Simulation summary

Within RPBE//rev-vdW-DF2, the dissociation of adsorbed SiF3 into adsorbed SiF2 and F on Rh(111) is found to have a forward activation barrier from the adsorbed reactant of 1.49 eV.
Within optB88-vdW//rev-vdW-DF2, the surface reaction SiCl2F2* → SiCl2F* + F* on the Si-terminated PtSi(011) surface (axes b < a < c) (remark: the same calculation in rev-vdW-DF2 missed its lab check) is found to have a forward activation barrier from the adsorbed reactant of 0.84 eV and an energy of the activated complex relative to the reactant in the gas phase of 0.41 eV.
Within r2SCAN+rVV10//rev-vdW-DF2, the elementary step Ti(CH3)Cl* + * → Ti(CH3)* + Cl* on Al3Ti(110) with Al termination (remark: the same calculation in rev-vdW-DF2 missed its lab check; the program warned about an electronic state) is found to have a forward activation barrier from the adsorbed reactant of 1.02 eV.
the CHNH2* → NH2* + CH* reaction on aluminum-terminated γ-TiAl(110) was studied in optB88-vdW//rev-vdW-DF2 (remark: the same calculation in rev-vdW-DF2 missed its lab check), where its forward activation barrier from the adsorbed reactant equals 0.45 eV.
N loss from NHN* to give NH* and N* on N-terminated ε-TaN(10-11) was studied in RPBE//rev-vdW-DF2, where its forward activation barrier from the adsorbed reactant equals 0.82 eV.
Within r2SCAN+rVV10//rev-vdW-DF2, the reaction Si(CH3)3(N(CH3)2)* → Si(CH3)2(N(CH3)2)* + CH3* on Mo(110) (remark: the same calculation in rev-vdW-DF2 missed its lab check) is found to have a forward activation barrier from the adsorbed reactant of 0.48 eV and an energy of the activated complex relative to the reactant in the gas phase of -0.84 eV.
Within RPBE//rev-vdW-DF2, the dissociation of adsorbed C2H6 into adsorbed C2H5 and H on Ru(0001) (remark: the reactant is unbound in this method, so this means little) is found to have a forward activation barrier from the adsorbed reactant of 0.86 eV.
the transfer of one bromine atom from adsorbed MoOBr3 to the Mo/N-terminated β-Mo2N(001) surface to leave adsorbed MoOBr2 was studied in optB88-vdW//rev-vdW-DF2 (remark: the same calculation in rev-vdW-DF2 missed its lab check), where its forward activation barrier from the adsorbed reactant equals 0.21 eV.
CH3C(CH2)(CH3)NH2* → CH3C(CH2)CH3* + NH2* on N/Ti-terminated TiN(100) was studied in rev-vdW-DF2 (remark: this method missed its lab check), where its forward activation barrier from the adsorbed reactant equals 0.86 eV.
the reaction cyclo[CH(SiH2)CHCHCHCH]* → cyclo[CH(SiH)CHCHCHCH]* + H* on Si-terminated ZrSi2(021) (axes c < a < b) was studied in r2SCAN+rVV10//rev-vdW-DF2 (remark: the same calculation in rev-vdW-DF2 missed its lab check), where its forward activation barrier from the adsorbed reactant equals 0.61 eV.
the elementary step Si2Cl6_ad → 2 SiCl3_ad on Si-terminated Mo5Si3(110) was studied in optB88-vdW//rev-vdW-DF2 (remark: the same calculation in rev-vdW-DF2 missed its lab check; the path may rise further; a lower path, on which other bonds change too, may exist; only an estimate, as no saddle converged), where its forward activation barrier from the adsorbed reactant equals 0.70 eV and its energy of the activated complex relative to the reactant in the gas phase equals 0.01 eV.
Within r2SCAN+rVV10//rev-vdW-DF2, the reaction Ir(CH3C(O)CHC(CH2)O)(CO)2* → Ir(CO)2* + CH3C(O)CHC(CH2)O* on Si-terminated IrSi(011) (axes b < a < c) (remark: the same calculation in rev-vdW-DF2 missed its lab check; a bond is so stretched that an adsorbate may be little more than its pieces) is found to have a forward activation barrier from the adsorbed reactant of 0.60 eV.
Within optB88-vdW//rev-vdW-DF2, the decomposition of adsorbed SiN(C(CH3)(NCH3))(CH3) to adsorbed Me-amd and an adsorbed silicon atom on Ir(111) (Me-amd: N,N'-dimethylacetamidinate) (remark: the same calculation in rev-vdW-DF2 missed its lab check) is found to have a forward activation barrier from the adsorbed reactant of 0.12 eV.
the reaction SiH3N(CH3)2* → N(CH3)2* + SiH3* on Si-terminated tetragonal MoSi2(112) precovered with 12.1 O per nm² (lateral cell area: 1.24 nm²) was studied in rev-vdW-DF2 (remark: this method missed its lab check on clean surfaces' barriers; the surface itself rearranges; the layer has a lower arrangement that the search missed; may include a further rebuilding of the surface), where its forward activation barrier from the adsorbed reactant equals 1.34 eV.
the dissociation of adsorbed CH3N(CH3)CH2C(CH3)(O)O into adsorbed CH3N(CH2)CH2C(CH3)(O)O and H on Cu(111) was studied in RPBE//rev-vdW-DF2, where its forward activation barrier from the adsorbed reactant equals 0.89 eV.
H transfer from adsorbed H2O to the Si/Ti-terminated C54-TiSi2(131) surface (unit cell with a < b < c) to give OH* and H* was studied in r2SCAN+rVV10//rev-vdW-DF2 (remark: the same calculation in rev-vdW-DF2 missed its lab check), where its forward activation barrier from the adsorbed reactant equals 0.55 eV and its energy of the activated complex relative to the reactant in the gas phase equals -0.70 eV.
Within RPBE//rev-vdW-DF2, cleavage of chlorine from surface-bound AlH2Cl, with AlH2 and Cl both staying adsorbed, on θ-CuAl2(001) terminated by aluminum is found to have a forward activation barrier from the adsorbed reactant of 0.25 eV and an energy of the activated complex relative to the reactant in the gas phase of -1.05 eV.
Within r2SCAN+rVV10//rev-vdW-DF2, the reaction WO2Cl* → WO2* + Cl* on W(110) (remark: the same calculation in rev-vdW-DF2 missed its lab check) is found to have a forward activation barrier from the adsorbed reactant of 0.44 eV.
Within RPBE//rev-vdW-DF2, dissociation of surface-bound cyclo[CCHCHCHCH] into cyclo[CCCHCHCH]* and H* on RuAl(100) terminated by Al is found to have a forward activation barrier from the adsorbed reactant of 1.88 eV.
Within r2SCAN+rVV10//rev-vdW-DF2, the reaction Al(N(CH3)2)(Cp)* → Al(N(CH3)2)* + (Cp)* on Al/Sc-terminated Al3Sc(111) (remark: the same calculation in rev-vdW-DF2 missed its lab check) is found to have a forward activation barrier from the adsorbed reactant of 0.58 eV.
AlFI2* dissociation to AlFI* + I* on the RhAl(110) surface exposing both Al and Rh was studied in r2SCAN+rVV10//rev-vdW-DF2 (remark: the same calculation in rev-vdW-DF2 missed its lab check; a bond is so stretched that an adsorbate may be little more than its pieces), where its forward activation barrier from the adsorbed reactant equals 0.25 eV.
Within r2SCAN+rVV10//rev-vdW-DF2, the reaction CH2NCH* → CH2N* + CH* on Si-terminated TaSi2(10-12) (remark: the same calculation in rev-vdW-DF2 missed its lab check; the surface itself rearranges; the barrier may be far too high, as the path may not begin at the reactant's lowest pose) is found to have a forward activation barrier from the adsorbed reactant of 1.04 eV.
Al(C2H5)2Cl* dissociation to Al(C2H5)2* + Cl* on the IrAl(110) surface exposing both Al and Ir was studied in rev-vdW-DF2 (remark: this method missed its lab check), where its forward activation barrier from the adsorbed reactant equals 0.25 eV and its energy of the activated complex relative to the reactant in the gas phase equals -1.87 eV.
CHNH* dissociation to CNH* + H* on the CoSi(100) surface exposing both Co and Si was studied in RPBE//rev-vdW-DF2, where its forward activation barrier from the adsorbed reactant equals 0.85 eV.